crystal & space group & theory & result \\
\hline
Zr3CSbN & P-3m1 & r2SCAN meta-GGA & ρλ along the worst axis 17.1 ×10⁻¹⁶ Ω m² \\
ZrTi$_2$Ru$_3$ & P4/mmm & r2SCAN meta-GGA & ρλ along the worst axis 17.5 ×10⁻¹⁶ Ω m² \\
Mg$_2$Co$_3$Ga$_4$ & Fmmm & r2SCAN meta-GGA & ρλ along the worst axis 27.6 ×10⁻¹⁶ Ω m² \\
BaAgAuSb$_2$ & I$\bar{4}$m2 & r²SCAN+rVV10 & ρλ along the worst axis 43.1 ×10⁻¹⁶ Ω m² \\
Hf4C2O & C2/m & r2SCAN meta-GGA & ρλ along the worst axis 31.8 ×10⁻¹⁶ Ω m² \\
ErPt & Pnma & r2SCAN meta-GGA & ρλ along the worst axis 23.0 ×10⁻¹⁶ Ω m² \\
Sr$_2$NiRh$_3$ & R$\bar{3}$m & r2SCAN meta-GGA & ρλ along the worst axis 21.1 ×10⁻¹⁶ Ω m²; current spin polarization 6 % \\
Ba2Au3Al & Pmm2 & r2SCAN meta-GGA & ρλ along the worst axis 22.1 ×10⁻¹⁶ Ω m² \\
YAg4Si2 & Cmmm & r2SCAN meta-GGA & ρλ along the worst axis 19.1 ×10⁻¹⁶ Ω m² \\
Sc$_{11}$Pt$_4$Al$_9$ & Cmmm & r2SCAN meta-GGA & ρλ along the worst axis 53.2 ×10⁻¹⁶ Ω m² \\
Sr$_2$Au$_3$Zn$_4$In & P$\bar{4}$m2 & r2SCAN meta-GGA & ρλ along the worst axis 34.7 ×10⁻¹⁶ Ω m² \\
Mn$_3$NiAs$_4$ & P2/m & r2SCAN meta-GGA & ρλ along the worst axis 13.4 ×10⁻¹⁶ Ω m²; current spin polarization 55 % \\